Calculated properties

Compound  Space group  System  Theory  Remark  Result  experiment
trigonal SnSi3  P3m1  substitutional Sb on the Sn site, 1 in 9  DFT-r2SCAN  -  unit-cell edge length a 4.033 Å; lattice parameter c 6.649 Å; mean dopant–neighbour distance over the 4 closest atoms 2.577 Å; relative variation of the volume per atom -0.193 %  -
monoclinic Re3MoSb2S4  Pm  -  DFT-PBE  -  computed bandgap 0.00 eV  -
tetragonal HfZrSi2O8  I-4  -  DFT-PBE  -  formation energy -3.02 eV per atom  -
GaSb  -  neutral Ga monovacancy, 32-atom cell, Sb-rich  PBEsol+D3(BJ)  doubtful: it includes the strain energy of another functional's geometry  formation energy E_f 1.96 eV  -
tetragonal ZrO2  P42/nmc  (100) surface plane, 7.2 Å film  DFT-PBEsol  -  surface energy γ 1.10 J/m^2  ZrO2 (tetragonal, P42/nmc): mean surface energy 0.9 J/m² (powder, nanostructure, surface enthalpy, nanocrystalline, area from XRD crystallite size, oxide melt solution calorimetry)
Cd4Te3S  P-43m  -  DFT-PBE  -  Debye temperature (elastic) 165.1 K  -
hexagonal HfZrC2  P-6m2  (11-20) surface plane, 6.7 Å film  DFT-PBEsol  -  electronic DOS in a window of about ±0.2 eV centered on the Fermi energy 0.605 states/eV per atom  -
orthorhombic NiSi  Pmmn  (110) surface plane, 8.8 Å film  DFT-r2SCAN  doubtful: it includes the strain energy of another functional's geometry  surface energy γ 1.00 J/m^2  -